Computed values

## am-SiO2 with 4.1 F per nm² of surface, ligand transfer F* + In(CH3)3 → CH3* + InF(CH3)2, which hands CH3 to a top Si atom (originally bonded to 3 O and 1 F), lateral cell area of 1.45 nm²
HSE06-D3(BJ)//r2SCAN+rVV10 results
remark: not checked against measurements; one patch of a glass that a learned potential made; the surface is metastable, as it has a lower form
E_ads before reaction (negative = bound): -0.74 eV
ΔE_r from isolated reactants to desorbed products: 0.11 eV
reaction energy with products still adsorbed, relative to the separated reactants: -0.58 eV
desorption energy of the product molecule: 0.68 eV

## otherwise H-covered Si(001)-2×1, reaction Ga(C2H5)3(g) → Ga(C2H5)2* + C2H5* (dissociative adsorption) at neighbouring atoms of two dimers in one row (bare Si and bare Si), 2.36 nm² cell
RPBE//r2SCAN+rVV10 results
remark: not checked against measurements
E_ads before reaction (negative = bound): 0.03 eV
reaction energy relative to the separated reactants: -2.13 eV